Calculated properties

We ran HSE06 on Cd(In) in Cu5In (P-62m) (on 1 of 6 sublattice sites) (remark: doubtful) and found that its substitution energy is 0.15 eV.
We ran r2SCAN+rVV10 on Si(Ge) (site 4 of 4) in Y3Fe2Ge7 (P2/m) (on 1 of 14 sublattice sites) and found that its substitution energy is -0.15 eV.
We ran PET-OMat-S (machine-learned potential) on Li(Cu) in CoPtPdCu (P4mm) (on 1 of 8 sublattice sites) and found that its substitution energy is -0.75 eV.
We ran PBEsol on La(Sr) (site 3 of 3) in Sr5CaZn6 (C2/m) (on 1 of 15 sublattice sites) and found that its substitution energy is -0.36 eV.
When Cr substituting for W in Ti3WAl2 (P4/mmm) (1 in 4) is calculated with r2SCAN, the substitution energy is 0.43 eV.
We ran r2SCAN on Ag(Cu) in SrCu2Si2 (I4/mmm) (on 1 of 10 sublattice sites) and found that its substitution energy is 0.34 eV.
We ran PET-MAD-S 1.6 (machine-learned potential) on Ge(Si) (next to 5 Si, 4 V and 1 W) in VW2MoSi8 (P4/mmm) (on 1 of 32 sublattice sites) and found that its substitution energy is 0.73 eV.
When Se(Te) (site 1 of 6) in In3SbTe6 (P2_1/m) (on 1 of 24 sublattice sites) is calculated with PET-OMAD-S+D3(BJ) (machine-learned potential), the substitution energy is -0.35 eV.
We ran r2SCAN+D3(BJ) on Sn(Bi) (site 2 of 3) in Bi2Te (P-3m1) (on 1 of 24 sublattice sites) (remark: doubtful) and found that its substitution energy is -0.33 eV.
When Cd substituting for As in Cu3AsS4 (I-42m) (1 in 4) is calculated with r2SCAN, the substitution energy is -0.37 eV.
When Se substituting for S (site 4 of 10) in Hf2Zr2NbS10 (P3m1) (1 in 30) is calculated with rVV10, the substitution energy is 0.64 eV.
When Sn(As) (site 4 of 4) in ordered In0.75Ga0.25As (Pm) (on 1 of 16 sublattice sites) is calculated with r2SCAN, the substitution energy is 1.65 eV.
When Cr(W) in ZnWF6 (R-3) (on 1 of 4 sublattice sites) is calculated with PBEsol, the substitution energy is -4.66 eV.
When Fe(Ru) in WRuNi2 (I-4m2) (on 1 of 8 sublattice sites) is calculated with vdW-DF2 (remark: doubtful: it includes the strain energy of another functional's geometry), the substitution energy is 0.09 eV.
We ran rev-vdW-DF2 on P(Sb) (next to 3 Se and 3 Te) in Sb2Se2Te (R3m) (on 1 of 14 sublattice sites) (remark: doubtful: it includes the strain energy of another functional's geometry) and found that its substitution energy is 0.83 eV.
We ran WC on Be(Ga) in TlSe-type In0.5Ga0.5Te (I4/mcm) (on 1 of 8 sublattice sites) (remark: doubtful: it includes the strain energy of another functional's geometry) and found that its substitution energy is 0.21 eV.
We ran r2SCAN on As(Ge) (site 2 of 2) in ordered Sn0.125Ge0.25Si0.625 (Pmm2) (on 1 of 8 sublattice sites) (remark: doubtful) and found that its substitution energy is 0.51 eV.
When Zn substituting for Rh in WRh3 (P63/mmc) (1 in 18) is calculated with r2SCAN, the substitution energy is 0.49 eV.
We ran MACE-MPA-0 (machine-learned potential) on a vanadium atom occupying a Si lattice site (site 1 of 2) in β-B3Si (on 1 of 8 sublattice sites) and found that its substitution energy is 1.67 eV.
When Ag(Ni) in Fe4NiAl5 (P4/mmm) (on 1 of 4 sublattice sites) is calculated with r2SCAN (remark: doubtful), the substitution energy is -0.12 eV.
We ran HSE06 on Pb(Ge) in tantalum digermanide (P3_212) (on 1 of 18 sublattice sites) and found that its substitution energy is 1.98 eV.
We ran PBEsol on Sb(Ge) in ordered Ge0.125Si0.875 (P-4m2) (on 1 of 4 sublattice sites) and found that its substitution energy is 0.86 eV.
We ran r2SCAN+SOC on Mo(Ti) in TiNi2ZnAl4 (I4/mmm) (on 1 of 4 sublattice sites) (remark: doubtful: it includes the strain energy of another functional's geometry) and found that its substitution energy is 0.29 eV.
We ran mBEEF on Mo substituting for In in zinc-blende InSb (F-43m) (1 in 16) (remark: doubtful: it includes the strain energy of another functional's geometry) and found that its substitution energy is 3.03 eV.